Simulation summary

formula & symmetry & case & method & remark & γ$_{surf}$ [J m⁻²] & observed \\
\hline
Heusler LiAg2Sn & Fm-3m & (110) surface, 6.9 Å film & PET-MAD-S 1.6 (machine-learned potential) & - & 0.70 & - \\
VTaC2 & P4/mmm & (110) surface, 8.7 Å film & DFT (PBE) & - & 1.35 & - \\
Ag$_{3}$Li & I4/mmm & (100) surface, 7.9 Å slab & PBE+D4 & doubtful: it includes the strain energy of another functional's geometry & 1.24 & - \\
Mo$_{2}$Nb$_{2}$W & R-3m & (0001) surface, 4.6 Å slab & DFT (PBEsol) & - & 3.40 & - \\
B1 silicon carbide & - & (001) surface, 8.1 Å slab & PET-OMat-S (machine-learned potential) & - & 1.21 & SiC (phase not stated): mean surface energy 2.8 J/m² (ceramic) \\
CdPb$_{4}$STe$_{4}$ & R3m & (11-20) surface, 6.6 Å slab & DFT (r2SCAN) & - & 0.39 & - \\
Al2GaAs3 & P3m1 & (11-20) surface, 4.0 Å film & DFT (PBEsol) & - & 0.63 & - \\
SnGe2SeTe2 & P3m1 & (11-20) surface, 8.3 Å film & PET-OMAD-S (machine-learned potential) & - & 0.30 & - \\
fluorite cadmium fluoride & Fm-3m & (110) surface, 11.2 Å slab & PET-MAD-S 1.6 (machine-learned potential) & - & 0.72 & - \\
ordered InP$_{0.5}$As$_{0.5}$ & R3m & (11-20) surface, 4.3 Å slab & DFT (r2SCAN) & doubtful: it includes the strain energy of another functional's geometry & 0.51 & - \\
ordered NiGe$_{0.5}$Si$_{0.5}$ & Pmn2$_{1}$ & (100) surface, 6.8 Å slab & AM05 & doubtful: it includes the strain energy of another functional's geometry & 1.98 & - \\
CoFeNi & Imm2 & (100) surface, 4.9 Å slab & PET-OMat-S (machine-learned potential) & - & 2.38 & - \\
N$_{2}$OSiTi & Cc & (010) surface, 8.7 Å slab & MACE-MPA-0 (machine-learned potential) & - & 1.25 & - \\
zinc-blende ZnS & F-43m & (110) surface, 5.7 Å film & DFT (PBEsol) & - & 0.56 & - \\
GeZrO4 & Cmmm & (100) surface, 13.1 Å film & DFT (PBEsol) & - & 0.88 & - \\
MnP-type NiSi & Pnma & (100) surface, 10.3 Å film & DFT (PBE) & doubtful: it includes the strain energy of another functional's geometry & 2.08 & - \\
baddeleyite (zirconia) & - & (010) surface, 5.2 Å slab & DFT (LDA) & doubtful: it includes the strain energy of another functional's geometry & 2.67 & ZrO2 (monoclinic, P21/c): mean surface energy 3.4 J/m² (surface enthalpy, anhydrous surface, averaged over facets, calorimetry on nanoparticles) \\
brookite titanium dioxide & - & (010) surface, 13.9 Å slab & PET-OMat-S (machine-learned potential) & - & 0.83 & TiO2 (brookite, Pbca): mean surface energy 1 J/m² (calorimetry) \\
CNTiZr & P4/mmm & (110) surface, 9.0 Å slab & DFT (LDA) & doubtful: it includes the strain energy of another functional's geometry & 1.62 & - \\
LaYO$_{3}$ (lanthanum yttrium oxide) & C2/m & (001) surface, 17.2 Å slab & DFT (LDA) & - & 0.93 & - \\
PdPtTe$_{4}$ & P2$_{1}$/c & (001) surface, 13.3 Å slab & DFT (PBE) & doubtful: it includes the strain energy of another functional's geometry & 0.14 & - \\
AsGa$_{2}$N & P3m1 & (11-20) surface, 3.6 Å slab & DFT (r2SCAN) & - & 0.12 & - \\
NiSi$_{3}$TiZr & Amm2 & (010) surface, 5.6 Å slab & DFT (r2SCAN) & doubtful: it includes the strain energy of another functional's geometry & 1.91 & - \\
Mo (molybdenum) & - & (001) surface, 6.3 Å slab & WC & doubtful: it includes the strain energy of another functional's geometry & 3.48 & Mo (Im-3m): mean surface energy 1.96 J/m² (at melting point) \\
N$_{2}$TaW & P3m1 & (11-20) surface, 6.1 Å slab & SevenNet-l3i5 (machine-learned potential) & - & 1.00 & - \\
CNNbTi & R3m & (11-20) surface, 7.7 Å slab & DFT (PBEsol) & - & 3.20 & - \\
ordered CoGe$_{0.5}$Si$_{0.5}$ & P2$_{1}$ & (100) surface, 17.9 Å slab & DFT (PBE) & doubtful: it includes the strain energy of another functional's geometry & 1.37 & - \\
S$_{2}$SeTi$_{3}$ & Cm & (010) surface, 4.9 Å slab & DFT (PBEsol) & - & 1.59 & - \\
Ag & Fm-3m & (111) surface, 9.4 Å film & PBE+D3(BJ) & - & 1.35 & Ag (Fm-3m): mean surface energy 1.14 J/m² \\
Ga$_{2}$InP$_{3}$ & Imm2 & (010) surface, 11.8 Å slab & DFT (r2SCAN) & doubtful: it includes the strain energy of another functional's geometry & 0.85 & - \\
BeTiB & P-6m2 & (11-20) surface, 8.2 Å film & DFT (PBEsol) & doubtful: it includes the strain energy of another functional's geometry & 3.52 & - \\
hexagonal close-packed zinc & - & (0001) surface, 4.9 Å slab & MACE-MPA-0 (machine-learned potential) & - & 0.36 & surface energy 0.575 J/m² (hcp, single crystal, (0001) face, cleavage) \\